First-principles data

hexagonal Lu2Mg (P63/mmc) | DFT-LDA | density of states N(E) averaged over approximately EF ± 0.2 eV: 1.235 states/eV per atom